Computed values

compound  system  functional  remark  result
a-InGaZnO (In:Ga:Zn = 1:3:2)  O atom (bonded to 1 In, 1 Ga and 1 Zn; 3.15 Å from the defect) at interstitial H (charge -1; as a hydroxyl; nearest metals Ga at 2.4 Å, In at 2.7 Å, In at 2.8 Å, Ga at 3.1 Å and Zn at 3.4 Å)  HSE06 on r2SCAN geometries  such values missed their lab check; a learned potential made the glass; metals trap two of the electrons, and in HSE06 such forms are almost never as stable as charge +1  ¹⁷O QCC (C_Q) 6.24 MHz
amorphous InGaZnO4 (cooled at 270 K/ps)  O atom (bonded to 3 In at 2.07 to 2.14 Å), defect-free, quenched sample 2  r²SCAN  such values missed their lab check; a learned potential made the glass  ¹⁷O QCC (C_Q) 5.44 MHz; asymmetry ηQ of the quadrupole coupling tensor 0.17
a-InGaZnO (In:Ga:Zn = 5:1:3)  O atom (bonded to 1 In and 3 Zn; 2.85 Å from the defect) at an O vacancy (charge +2; the missing O was bonded to 3 In and 1 Zn; nearest metals Zn at 2.1 Å, In at 2.5 Å, In at 2.8 Å, In at 2.9 Å and Zn at 3.2 Å)  LAK on r2SCAN geometries  such values missed their lab check; a learned potential made the glass; includes a lasting rearrangement of the glass; the sign means little, as η is near 1  ¹⁷O QCC (C_Q) -1.80 MHz
a-InGaO (In:Ga = 2:1)  O atom (bonded to 3 In and 1 Ga; 2.69 Å from the defect) at interstitial H (charge -1; as a hydroxyl; nearest metals In at 2.4 Å, In at 2.6 Å, In at 2.7 Å, In at 2.8 Å and Ga at 3.1 Å)  r²SCAN  such values missed their lab check; a learned potential made the glass; metals trap two of the electrons, and in HSE06 such forms are almost never as stable as charge +1; the sign means little, as η is near 1  ¹⁷O QCC (C_Q) 1.04 MHz; asymmetry ηQ of the quadrupole coupling tensor 0.93
amorphous In-Ga oxide (In:Ga = 3:1)  O atom (bonded to 3 In; 2.55 Å from the defect) at interstitial H (charge -1; as a hydroxyl; nearest metals In at 2.4 Å, In at 2.5 Å, In at 2.6 Å, Ga at 2.9 Å and In at 2.9 Å)  r²SCAN  such values missed their lab check; a learned potential made the glass; it may ionize in a larger cell; metals trap two of the electrons, and in HSE06 such forms are almost never as stable as charge +1  ¹⁷O QCC (C_Q) 5.35 MHz; asymmetry ηQ of the quadrupole coupling tensor 0.33
amorphous Ga2O3  O atom (bonded to 3 Ga; 2.72 Å from the defect) at an O vacancy holding one H (charge -1; as H on metal; the missing O was bonded to 3 Ga; nearest metals Ga at 1.1 Å, Ga at 1.6 Å, Ga at 2.5 Å, Ga at 3.1 Å and Ga at 3.4 Å)  HSE06 on r2SCAN geometries  such values missed their lab check; a learned potential made the glass; metals trap two of the electrons, and in HSE06 such forms are almost never as stable as charge +1  ¹⁷O QCC (C_Q) 6.71 MHz
a-InGaZnO (In:Ga:Zn = 2:1:1)  O atom (bonded to 2 In and 1 Ga; 3.70 Å from the defect) at interstitial H (charge +1; as a hydroxyl; nearest metals Ga at 2.4 Å, In at 2.7 Å, In at 2.8 Å, Ga at 2.9 Å and Zn at 3.0 Å)  LAK on r2SCAN geometries  such values missed their lab check; a learned potential made the glass  ¹⁷O QCC (C_Q) 4.74 MHz
a-InGaZnO (In:Ga:Zn = 4:2:3)  O atom (bonded to 2 In and 2 Zn; 3.18 Å from the defect) at an O vacancy (charge 0; the missing O was bonded to 1 In, 1 Ga and 2 Zn; nearest metals Ga at 1.7 Å, Zn at 1.9 Å, Zn at 2.0 Å, In at 2.9 Å and Ga at 3.2 Å)  r²SCAN  such values missed their lab check; a learned potential made the glass  ¹⁷O QCC (C_Q) 2.57 MHz; asymmetry ηQ of the quadrupole coupling tensor 0.52
a-InGaZnO (In:Ga:Zn = 3:1:2)  O atom (bonded to 2 In and 1 Zn; to 2 In and 2 Zn without the defect; 3.04 Å from the defect) at interstitial H (charge -1; as H on metal; nearest metals Zn at 1.7 Å, Ga at 1.8 Å, In at 2.6 Å, Ga at 3.2 Å and Zn at 3.2 Å)  HSE06 on r2SCAN geometries  such values missed their lab check; a learned potential made the glass; usually not the lowest form at this charge  ¹⁷O QCC (C_Q) 3.79 MHz
a-InGaZnO (In:Ga:Zn = 1:3:6)  O atom (bonded to 1 In, 1 Ga and 2 Zn; 3.43 Å from the defect) at an O vacancy holding one H (charge +1; as H on metal; the missing O was bonded to 2 Ga and 1 Zn; nearest metals Ga at 1.8 Å, Zn at 2.3 Å, Ga at 2.3 Å, Zn at 3.1 Å and Ga at 3.1 Å)  HSE06 on r2SCAN geometries  such values missed their lab check; a learned potential made the glass  ¹⁷O QCC (C_Q) -2.64 MHz
a-InGaZnO (In:Ga:Zn = 1:1:2)  O atom (of a hydroxyl; neighbours Ga at 1.89 Å (which has 4 O), Zn at 2.16 Å (3 O), In at 2.50 Å (6 O); H at 0.966 Å; 0.97 Å from the defect) at interstitial H (charge -1; as a hydroxyl; nearest metals Ga at 2.5 Å, Zn at 2.8 Å, In at 2.9 Å, Ga at 3.0 Å and Zn at 3.3 Å)  r²SCAN  such values missed their lab check; a learned potential made the glass; metals trap two of the electrons, and in HSE06 such forms are almost never as stable as charge +1; includes a lasting rearrangement of the glass  ¹⁷O QCC (C_Q) -6.63 MHz; asymmetry ηQ of the quadrupole coupling tensor 0.80
a-InZnO (In:Zn = 1:1)  O atom (bonded to 3 In; 3.32 Å from the defect) at an O vacancy holding two H (charge 0; as two H on metals; the missing O was bonded to 4 In; nearest metals In at 2.1 Å, In at 2.1 Å, In at 2.3 Å, In at 2.5 Å and In at 3.5 Å)  r²SCAN  such values missed their lab check; a learned potential made the glass; includes a lasting rearrangement of the glass  ¹⁷O QCC (C_Q) 5.11 MHz; asymmetry ηQ of the quadrupole coupling tensor 0.12
a-InZnO (In:Zn = 1:5)  O atom (neighbours Zn at 1.95 Å (which has 4 O), Zn at 2.03 Å (4 O), Zn at 2.07 Å (4 O), In at 2.14 Å (4 O); 2.54 Å from the defect) at an O vacancy holding one H (charge +1; as H on metal; the missing O was bonded to 1 In and 4 Zn; nearest metals Zn at 1.8 Å, Zn at 2.2 Å, In at 2.2 Å, Zn at 2.6 Å and Zn at 2.7 Å)  r²SCAN  such values missed their lab check; a learned potential made the glass; the sign means little, as η is near 1  ¹⁷O QCC (C_Q) 1.20 MHz; asymmetry ηQ of the quadrupole coupling tensor 0.89
a-InGaO (In:Ga = 1:5)  O atom (bonded to 1 In and 2 Ga; 2.96 Å from the defect) at interstitial H (charge -1; as H on metal; nearest metals Ga at 1.6 Å, In at 2.5 Å, Ga at 3.0 Å, Ga at 3.2 Å and Ga at 3.5 Å)  LAK on r2SCAN geometries  such values missed their lab check; a learned potential made the glass; usually not the lowest form at this charge  ¹⁷O QCC (C_Q) 4.38 MHz
a-InGaZnO (In:Ga:Zn = 4:1:1)  O atom (bonded to 2 In and 2 Ga; 3.54 Å from the defect) at interstitial H (charge +1; as a hydroxyl; nearest metals Ga at 2.4 Å, In at 2.6 Å, In at 2.6 Å, In at 2.9 Å and Ga at 3.2 Å)  HSE06 on r2SCAN geometries  such values missed their lab check; a learned potential made the glass  ¹⁷O QCC (C_Q) 3.24 MHz
a-InGaZnO (In:Ga:Zn = 1:4:1)  O atom (bonded to 3 Ga at 1.84 to 2.04 Å), pristine structure from quench run 1  r2SCAN with semicore states  such values missed their lab check; a learned potential made the glass  ¹⁷O QCC (C_Q) 6.47 MHz
a-InGaZnO (In:Ga:Zn = 2:2:1)  O atom (bonded to 1 In, 1 Ga and 1 Zn; 3.97 Å from the defect) at interstitial H (charge +1; as a hydroxyl; nearest metals Ga at 2.3 Å, Ga at 2.5 Å, Ga at 2.6 Å, In at 2.7 Å and In at 3.5 Å)  HSE06 on r2SCAN geometries  such values missed their lab check; a learned potential made the glass; includes a lasting rearrangement of the glass  ¹⁷O QCC (C_Q) 5.42 MHz
a-InGaZnO (In:Ga:Zn = 5:1:6)  O atom (bonded to 3 In and 1 Zn; 2.63 Å from the defect) at interstitial H (charge -1; as H on metal; nearest metals In at 1.8 Å, Zn at 2.2 Å, Zn at 2.5 Å, Zn at 3.2 Å and In at 3.3 Å)  r²SCAN  such values missed their lab check; a learned potential made the glass; usually not the lowest form at this charge  ¹⁷O QCC (C_Q) -2.45 MHz; asymmetry ηQ of the quadrupole coupling tensor 0.77
a-InGaO (In:Ga = 1:1)  O atom (of a hydroxyl; neighbours Ga at 2.13 Å (which has 5 O), In at 2.24 Å (5 O), In at 2.36 Å (6 O), In at 2.57 Å (6 O); H at 1.011 Å; 1.01 Å from the defect) at interstitial H (charge -1; as a hydroxyl; nearest metals Ga at 2.5 Å, In at 2.6 Å, In at 2.8 Å, In at 2.9 Å and In at 3.0 Å)  r²SCAN  such values missed their lab check; a learned potential made the glass; metals trap two of the electrons, and in HSE06 such forms are almost never as stable as charge +1; includes a lasting rearrangement of the glass  ¹⁷O QCC (C_Q) -4.19 MHz; asymmetry ηQ of the quadrupole coupling tensor 0.63
amorphous In-Ga-Zn oxide (In:Ga:Zn = 1:1:4)  O atom (bonded to 2 In, 1 Ga and 1 Zn; 2.86 Å from the defect) at interstitial H (charge -1; as a hydroxyl; nearest metals Zn at 2.5 Å, In at 2.5 Å, Zn at 2.6 Å, Zn at 2.6 Å and In at 2.7 Å)  HSE06 on r2SCAN geometries  such values missed their lab check; a learned potential made the glass; it may ionize in a larger cell; metals trap two of the electrons, and in HSE06 such forms are almost never as stable as charge +1; includes a lasting rearrangement of the glass  ¹⁷O QCC (C_Q) -2.33 MHz
a-InGaZnO (In:Ga:Zn = 10:1:1)  O atom (bonded to 4 In at 2.07 to 2.41 Å), pristine structure from quench run 3  r²SCAN  such values missed their lab check; a learned potential made the glass  ¹⁷O QCC (C_Q) 3.73 MHz; asymmetry ηQ of the quadrupole coupling tensor 0.46
a-InZnO (In:Zn = 1:3)  O atom (bonded to 1 In and 3 Zn at 1.92 to 2.33 Å), pristine structure from quench run 3  LAK on r2SCAN geometries  such values missed their lab check; a learned potential made the glass  ¹⁷O QCC (C_Q) 1.89 MHz